DFT results

Formula & System & Functional & Remark & Result \\
\hline
α-cristobalite SiO2(101) with 4.9 single silanols per nm² & band of the Si-O stretch of OH bonded to Hf and Si (mixed with the motion of the slab's own bonds; one mode per cell) at the reacting site before the step Hf-O-H* + SiCl4 → Hf-O-SiCl3* + HCl (earlier: HfCl4 binds at O-H and loses Cl as HCl, then H2O replaces the grafted group's Cl with OH, releasing HCl (three times)), 1.6 nm² cell & r2SCAN+rVV10 & such values missed their lab check in r2SCAN+rVV10 & harmonic wavenumber 857 cm-1 \\
AuCu3-type Pd$_{3}$Y & crystal structure from r2SCAN & r²SCAN & - & ballistic conductance per area (across the (001) plane) 0.418 ×10¹⁵ S/m²; ballistic conductance per area (across the (110) plane) 0.449 ×10¹⁵ S/m²; ballistic conductance per area (across the (111) plane) 0.477 ×10¹⁵ S/m² \\